Computed values

Ge6 Ir4 La1, slab cut parallel to the (001) plane, around 9 Å in thickness, indices relative to the ordered structure's axes, outermost Ge exchanged for Si by rev-vdW-DF2 → calculated band gap 0.0 eV